Calculated properties

Ir$_9$LaSr$_2$ (space group R$\bar{3}$m) by DFT-r2SCAN → mean Bader charge (Sr) 1.34 e, mean Bader charge (La) 1.68 e, mean Bader charge (Ir) -0.48 e
InMg$_5$ (space group Cmmm) by DFT-r2SCAN → bulk modulus 43 GPa
Au$_3$Cu$_2$Zn$_2$ (space group C2/m) by DFT-r2SCAN → absorption of a small sphere in water (400 to 700 nm) 25 μm²/μm³, absorption of a small sphere in water (700 to 1350 nm) 2.2 μm²/μm³
Cd$_2$O$_6$Rb$_2$Te (space group C2/m) by DFT-r2SCAN → mean electron mass 0.38 m_e
AlO$_9$Sr$_3$Ti$_2$ (space group P$\bar{3}$m1) by DFT-r2SCAN → mean Bader basin volume (Sr) 15.2 Å³, mean Bader basin volume (Al) 3.1 Å³, mean Bader basin volume (Ti) 6.6 Å³, mean Bader basin volume (O) 12.5 Å³
MgRh$_2$Zn$_2$ (space group P4/mbm) by DFT-r2SCAN → electrons per atom (filled shells, Rh 4d) 8.9, band centre from the Fermi level (filled shells, Rh 4d) -2.06 eV, electrons per atom (filled shells, Zn 3d) 10, band centre from the Fermi level (filled shells, Zn 3d) -7.07 eV
Ag$_2$GdO$_4$Tm (space group P$\bar{3}$m1) by r2SCAN shifted to the HSE06 gap (remark: 4f levels left out) → onset of direct absorption at 1 per μm 4.52 eV, theoretical onset above band gap 0.77 eV, onset of direct absorption at 10 per μm 4.58 eV, direct absorption at 589 nm 0.00 per μm, efficiency of an ideal solar cell 0.5 μm thick by direct absorption 0.0 %
C$_3$In$_3$Sc$_4$Y$_2$ (space group C2/c) by DFT-r2SCAN → states at the Fermi level 0.50 per eV per atom
B$_2$Ni$_2$Y (space group C2/c) by DFT-r2SCAN → states at the Fermi level per eV per atom of its element (Y 4d) 0.55, states at the Fermi level per eV per atom of its element (Ni 3d) 0.44, states at the Fermi level per eV per atom of its element (B 2p) 0.29
Cr$_6$Ga$_6$Hf (space group Imm2) by DFT-r2SCAN → electrons per atom (filled shells, Ga 4p) 2.3, band centre from the Fermi level (filled shells, Ga 4p) -3.16 eV
FeU2S5 (space group C2/c) by DFT-r2SCAN → volume 20.4 Å³/atom
Ga$_3$IrMg$_2$ (space group R$\bar{3}$m) by DFT-r2SCAN → permittivity at 633 nm (ε1) -2.9, permittivity at 633 nm (ε2) 24
Cu2HgSiSeS3 (space group Cm) by DFT-r2SCAN → field gradient Vzz (Se) 20.0 ×10²¹ V/m², field gradient's asymmetry (Se) 0.94
La$_3$Pt$_2$Zn$_4$ (space group C2/m) by DFT-r2SCAN → mean Bader basin volume (La) 22.3 Å³, mean Bader basin volume (Pt) 28.5 Å³, mean Bader basin volume (Zn) 19.5 Å³
FePd$_2$Rh (space group Pmmn) by DFT-r2SCAN → energy of formation -0.08 eV/atom
AsLi$_2$Rb (space group Pmmn) by DFT-HSE06 → theoretical least direct gap 1.31 eV, theoretical band gap with spin-orbit coupling 1.30 eV